According to rVV10, As2OS2 (P4/nmm) has a lowest zone-center optical phonon frequency (negative if imaginary) of -237.7 cm^-1. According to MACE-MPA-0 (machine-learned potential), CsKS (R-3m) has a lowest zone-center optical phonon frequency (negative if imaginary) of 45.69 cm^-1. According to r2SCAN, N3YZr2 (I4/mmm) (-0.5% isotropic strain within the (001) plane) has a lowest zone-center optical phonon frequency (negative if imaginary) of 177.3 cm^-1. At the PBEsol level, InGaAl2N4 (P-42m) (at 10 GPa) shows a lowest zone-center optical phonon frequency (negative if imaginary) of 151.2 cm^-1, a direction-averaged lattice contribution to the thermal conductivity at room temperature of 103.2 W/mK, a κ_L perpendicular to c at room temperature of 111.6 W/mK, a lattice thermal conductivity parallel to c (300 K) of 86.44 W/mK and an average κ_L at room temperature (isotopically pure) of 106.2 W/mK. According to MACE-MPA-0 (machine-learned potential), SnSi5 (C2/m) has a lowest zone-center optical phonon frequency (negative if imaginary) of 65.69 cm^-1. According to r2SCAN, Al4CuNiRh6 (I4/mmm) (-2.25% isotropic strain within the (100) plane) has a lowest zone-center optical phonon frequency (negative if imaginary) of 75.07 cm^-1. At the PBEsol level, Al3PAs2 (P3m1) shows a lowest zone-center optical phonon frequency (negative if imaginary) of 65.01 cm^-1, a direction-averaged lattice contribution to the thermal conductivity at room temperature of 47.18 W/mK, a κ_L perpendicular to c at room temperature of 52.18 W/mK, a lattice thermal conductivity parallel to c (300 K) of 37.18 W/mK, an average κ_L at room temperature (isotopically pure) of 47.18 W/mK and a direction-averaged optical dielectric constant of 9.116. At the r2SCAN level, Cl2FLu (C2/c) shows a lowest zone-center optical phonon frequency (negative if imaginary) of 81.23 cm^-1, a direction-averaged optical dielectric constant of 3.356 and a mean long-wavelength refractive index of 1.832. According to PET-OMat-S (machine-learned potential), O4Pb2V (I4/mmm) (using the Ba2VO4 cell parameters) has a lowest zone-center optical phonon frequency (negative if imaginary) of -124.6 cm^-1. At the r2SCAN level, BiIn4NP2 (P3m1) shows a lowest zone-center optical phonon frequency (negative if imaginary) of 22.76 cm^-1. At the LDA level, BeS4Zn3 (P-43m) shows a lowest zone-center optical phonon frequency (negative if imaginary) of 96.12 cm^-1, a direction-averaged optical dielectric constant of 5.988, a mean long-wavelength refractive index of 2.447 and an optical birefringence (extraordinary minus ordinary) of 0.000. According to PBEsol, SnPSe (Immm) has a lowest zone-center optical phonon frequency (negative if imaginary) of -83.02 cm^-1. According to HSE06, Si2Ge3C (Imm2) (+0.5% biaxial strain in the (001) plane) has a lowest zone-center optical phonon frequency (negative if imaginary) of 106.5 cm^-1. At the r2SCAN level, BiLiRb2 (Cmcm) (+2% (001) biaxial strain, out-of-plane dimension fixed) shows a lowest zone-center optical phonon frequency (negative if imaginary) of 38.66 cm^-1. At the r2SCAN level, BaI6K2Sn (R3) (-0.8% uniaxial deformation along [11-20]) shows a lowest zone-center optical phonon frequency (negative if imaginary) of 27.89 cm^-1. According to SevenNet-0 (machine-learned potential), NbPt3Ru6Ta2 (C2/m) (at 6 GPa) has a lowest zone-center optical phonon frequency (negative if imaginary) of 59.22 cm^-1.